{"formula": "Sr2Cu2ZnAl", "sg": "#72", "xc": "r²SCAN", "average Bader volume of Sr [Å3]": 23.8, "average Bader volume of Cu [Å3]": 32.1, "average Bader volume of Zn [Å3]": 18.1, "average Bader volume of Al [Å3]": 13.6}